Simulation summary

[DFT (PBEsol)] Pb4SSe3 (space group Imma, #74): volume = 27.5 Å^3/atom
[DFT (PBE)] Si2N2O (space group Cmc21, #36), -3.6% biaxial strain in the (010) plane: E_strain = 31.97 meV/atom, avg. in-plane stress (+ = tension) = -11.31 GPa
[MACE-MPA-0 (machine-learned potential)] CdSnSi2O7 (space group C2) (remark: without LO-TO splitting): highest-frequency Γ mode without LO–TO splitting = 1027 cm^-1
[DFT (PBE)] GaAl3O6 (space group Cm, #8): a-axis length = 12.10 Å, b = 2.984 Å, c-axis lattice parameter = 5.722 Å, volumetric mass density = 4.083 g/cm^3, average nearest-neighbor distance = 1.812 Å, β angle of the conventional unit cell = 103.7 deg
[DFT (PBE)] Sr2HfGeO6 (space group Fm-3m, #225): bulk elastic modulus = 170 GPa
[SevenNet-l3i5+D3(BJ) (machine-learned potential)] InN, +2% biaxial strain in the (10-10) plane: minimum optical phonon frequency ω_min at the Γ point (imaginary modes negative) = 83.06 cm^-1
[DFT (PBEsol)] CdZnO2 (space group P4/nmm): volumetric mass density = 6.073 g/cm^3, average nearest-neighbor distance = 2.118 Å, a-axis length = 4.076 Å, c-axis lattice parameter = 6.907 Å, average distance from the Cd site to its 4 nearest neighbors = 2.176 Å
[r2SCAN meta-GGA] Lu4Ti3O12 (space group R-3), at 4 GPa: dilatation ΔV/V = -2.302 %
[r2SCAN meta-GGA] CuGaW2O8 (space group C2/c, #15), -1% biaxial strain in the (100) plane: m_e* = 1.78 m0
[DFT-LDA] hcp La (space group P63/mmc), +2% biaxial strain in the (0001) plane (remark: doubtful): D(E) averaged from about 0.2 eV below to about 0.2 eV above E_F = 1.755 states/eV per atom, E_strain = 2.659 meV/atom
[PET-OMat-S (machine-learned potential)] MnSn (space group P4/mmm, #123): volume = 18.7 Å^3/atom
[PET-OMat-S (machine-learned potential)] Ni4GeSi3 (space group Pm) (remark: without LO-TO splitting): highest-frequency Γ mode without LO–TO splitting = 392 cm^-1
[rev-vdW-DF2] WS2 (space group P-3m1, #164), at 3 GPa: volumetric mass density = 8.102 g/cm^3, average nearest-neighbor distance = 2.420 Å, shortest interatomic distance involving W = 2.420 Å; vs observed: WS2 (P63/mmc) at ambient pressure: density 7.73 g/cm³
[LDA (VWN)] hcp Y, +1.5% uniaxial strain along [11-20], other dimensions held: D(E) averaged from about 0.2 eV below to about 0.2 eV above E_F = 2.018 states/eV per atom, mean carrier speed at the Fermi energy = 2.557 10⁵ m/s
[PBEsol+D3(BJ)] MgCdZn2O4 (space group Amm2, #38), +1.2% biaxial strain in the (001) plane: m_e* = 0.17 m0
[r2SCAN+rVV10] CrBr3, sheet (remark: doubtful): theoretical E_g = 2.13 eV